With DFT-r2SCAN, we obtain for IrSc₂O₆ (001) in P4₂/mnm (Sc termination above 2 O, from the bulk band edges) a conduction band minimum below the vacuum level of 3.93 eV.
With DFT-HSE06, we obtain for Al₄Sb₃As (210) in P4̄3m (Al termination above SbAs, from the bulk band edges) a conduction band minimum below the vacuum level of 3.69 eV.
With DFT-HSE06, we obtain for Al₃LaO₆ (110) in C2/c (2 O termination above Al, from the bulk band edges) a conduction band minimum below the vacuum level of 2.59 eV.
Calculations on GaPtAgO₄ (101) in Imma (Ga termination above Ag, from the bulk band edges) with DFT-HSE06 yield a conduction band minimum below the vacuum level of 3.72 eV.
Calculations on CuBa₂F₆ (001) in Cmce (a half layer of F termination above F, from the bulk band edges) with DFT-r2SCAN yield a conduction band minimum below the vacuum level of 4.48 eV.
With DFT-HSE06, we obtain for triclinic Mo₂GdKO₈ (001) (K termination above O, from the bulk band edges) a conduction band minimum below the vacuum level of 1.83 eV.
With DFT-HSE06, we obtain for AuAgCl₄ (112) in C2/c (Cl termination above Cl, from the bulk band edges) a conduction band minimum below the vacuum level of 5.95 eV.
Calculations on PdRb₂Se₂ (001) in Immm (Rb termination above PdSe₂, from the bulk band edges) with DFT-HSE06 yield a conduction band minimum below the vacuum level of 0.88 eV.
Calculations on Al₂CaO₄ (010) in P2₁/m (Al2CaO4 termination above Al2CaO4, from the bulk band edges) with DFT-r2SCAN yield a conduction band minimum below the vacuum level of -0.09 eV.
With DFT-r2SCAN, we obtain for ZnLi₂SiO₄ (110) in Pmn2₁ (Zn termination above O, from the bulk band edges) a conduction band minimum below the vacuum level of 1.69 eV.
With r2SCAN+rVV10, we obtain for Mg₂CaSb₂ (101̄2) in P3̄m1 (a half layer of Ca termination above Mg, from the bulk band edges) a conduction band minimum below the vacuum level of 2.45 eV.
Calculations on AgAs₃O₈ (110) in C2/m (a half layer of AgAs termination above 2 O, from the bulk band edges) with DFT-r2SCAN yield a conduction band minimum below the vacuum level of 5.30 eV.
With r2SCAN+U, we obtain for the (001) surface of farringtonite-type Co3(PO4)2 in P21/c (ending in half a plane of Co over O, from the bulk band edges) a conduction band minimum below the vacuum level of 3.31 eV.
With DFT-r2SCAN, we obtain for Y₄N₂Te₂Se (201̄) in C2/m (a half layer of Se termination above YTe, from the bulk band edges) a conduction band minimum below the vacuum level of 4.06 eV.
With r2SCAN+rVV10, we obtain for the (110) surface of Ba3P2 in Ia-3 (ending in Ba2P over Ba, from the bulk band edges) a conduction band minimum below the vacuum level of 1.91 eV.
With DFT-HSE06, we obtain for Au₂PtMgO₄ (001) in P2/m (2 O termination above MgPt, from the bulk band edges) a conduction band minimum below the vacuum level of 7.37 eV.
Calculations on HfZnSr₂S₅ (010) in Cmc2₁ (a half layer of S termination above Zn, S, Sr, Sr, S, S and Hf, from the bulk band edges) with DFT-r2SCAN yield a conduction band minimum below the vacuum level of 5.11 eV.
Calculations on MoSc₃O₆ (112̄3) in R3̄ (a half layer of O termination above a half layer of Mo, a half layer of O and O, from the bulk band edges) with r2SCAN+U yield a conduction band minimum below the vacuum level of 2.07 eV.
Calculations on La₂TeS₂ (0001) in P3̄m1 (S termination above La, from the bulk band edges) with DFT-HSE06 yield a conduction band minimum below the vacuum level of 3.49 eV.
With DFT-HSE06, we obtain for Mg₃N₂ (011̄2) in R3̄c (Mg termination above N, from the bulk band edges) a conduction band minimum below the vacuum level of 2.41 eV.
Calculations on α-Y₂Si₂O₇ (011̄) (3 O termination above O, from the bulk band edges) with DFT-HSE06 yield a conduction band minimum below the vacuum level of 1.92 eV.
Calculations on the (001) surface of IrSbP in P21/c (ending in Sb over P, from the bulk band edges) with DFT-HSE06 yield a conduction band minimum below the vacuum level of 3.70 eV.
With DFT-HSE06, we obtain for AlCuTeS (101) in I2₁2₁2₁ (Cu termination above S, from the bulk band edges) a conduction band minimum below the vacuum level of 3.85 eV.
With r2SCAN+rVV10, we obtain for In₂AgSbTe₂ (112) in I4̄m2 (InTe termination above AgSb, from the bulk band edges) a conduction band minimum below the vacuum level of 4.76 eV.